First-principles data

| Formula | Space group | Case | Method | Result |
|---|---|---|---|---|
| Tm(SeO3)F | P21/c | at 300 K | r²SCAN | lattice thermal conductivity along the a axis 3.5 W/m·K; lattice contribution to the b-axis thermal conductivity 2.5 W/m·K; LTC along the c-axis 2.6 W/m·K |
| palladium platinum fluoride (PdPtF6) | P2_1/c | at a temperature of 300 K | r²SCAN | phonon thermal conductivity in the a direction inside one 100 nm grain 5.2 W/m·K; lattice contribution to the thermal conductivity along b within one grain of size 100 nm 5.9 W/m·K; c-axis lattice thermal conductivity of a single 100 nm grain 5.0 W/m·K |
| La-Rh-Sn compound LaRh2Sn2 | P4/nmm | - | PBEsol + SOC | ħω_max 29 meV |
| K3Sb2(NO3)2F7 | C2/m | electrons in the conduction band | HSE06 + SOC | Seebeck coefficient α for a doping density of 1e+18/cm³ at 600 K -725 μV/K; Seebeck coefficient α for a doping density of 1e+19/cm³ at 600 K -527 μV/K; Seebeck coefficient α for a doping density of 1e+20/cm³ at 600 K -327 μV/K; Seebeck coefficient α for a doping density of 1e+21/cm³ at 600 K -114 μV/K |